DFT results

a free-standing (110) film of 6 cation layers cut from tetragonal (P42/nmc) ZrO2, indexed on a 3.6 × 3.6 × 5.2 Å cell, at +1.5% biaxial strain, bare, held to its symmetry; one-shot HSE06 on r²SCAN+rVV10 orbitals and geometries (remark: not checked against measurements); ΔE_bulk of the parent crystal at the same strain vs. the strain-free m-phase (P21/c): 119.0 meV per cation
a free-standing (100) film of 8 cation layers cut from tetragonal (P42/nmc) HfO2, indexed on a 3.6 × 3.6 × 5.2 Å cell, at +3% biaxial strain, bare; LDA on r²SCAN+rVV10 geometries (remark: not checked against measurements); ΔE_bulk of the parent crystal at the same strain vs. the strain-free m-phase (P21/c): 203.5 meV per cation